Within rev-vdW-DF2, the band of the O-H stretch of OH bonded to Hf (the 3rd highest in wavenumber of 3 such; one mode per cell) at the reacting site after the step O-HfCl(OH)2* + H2O → O-Hf(OH)3* + HCl (earlier: HfCl4 binds at O-H and loses Cl as HCl, then H2O replaces the grafted group's Cl with OH, releasing HCl (twice)) on hydroxylated α-cristobalite SiO$_2$(101) (single silanols, 4.9 OH/nm²) (computational cell 1.6 nm² in area) (remark: such values missed their lab check in r2SCAN+rVV10; the product may have lower forms) is found to have a harmonic vibrational frequency of 3683 1/cm.